DFT results

[r2SCAN] Rb3SeTe3V (space group R3m), on the lattice of Rb3NbSeTe3: harmonic average of the effective mass of holes over crystal directions = 0.880 m_0, elastic modulus C11 = 14.49 GPa, elastic modulus C12 = 8.37 GPa, elastic modulus C13 = 7.79 GPa, elastic modulus C33 = 21.70 GPa
[LDA] CCl2F3I (space group Cmce): harmonic average of the effective mass of holes over crystal directions = 1.348 m_0
[PBEsol] Br2FeI2Li (space group C2), +1.5% biaxial strain in the (001) plane (remark: doubtful): harmonic average of the effective mass of holes over crystal directions = 1.483 m_0
[BLYP] PbCl2-type cadmium fluoride, +3% biaxial strain in the (010) plane, other dimensions held (remark: doubtful): harmonic average of the effective mass of holes over crystal directions = 7.944 m_0
[r2SCAN] Mg3CrN4 (space group C2/m) (remark: doubtful): harmonic average of the effective mass of holes over crystal directions = 1.177 m_0
[GLLB-SC] C2H8IN (space group C2/m): harmonic average of the effective mass of holes over crystal directions = 1.818 m_0
[BLYP] MgSTe3Zn3 (space group Amm2), +2% uniaxial strain along [100], other dimensions held: harmonic average of the effective mass of holes over crystal directions = 0.377 m_0
[PBEsol] Al2Ga2N7Sc3 (space group R3m): harmonic average of the effective mass of holes over crystal directions = 0.588 m_0
[PBEsol] MgTl2CdF6 (space group P4/mmm), at 12 GPa (remark: doubtful): harmonic average of the effective mass of holes over crystal directions = 0.788 m_0
[AM05] AgLuSSe (space group C2/m): harmonic average of the effective mass of holes over crystal directions = 0.345 m_0
[HSE06+D3] C6H4N2O (space group P2_1/c), at 0.5 GPa (remark: doubtful): harmonic average of the effective mass of holes over crystal directions = 3.795 m_0
[PBEsol] SeSr4Te3 (space group Cmmm), +2.4% uniaxial strain along [100], other dimensions held: harmonic average of the effective mass of holes over crystal directions = 0.360 m_0, energy relative to the unstrained structure = 3.893 meV atom⁻¹, applied uniaxial stress (σ > 0 for tension) = 1.492 GPa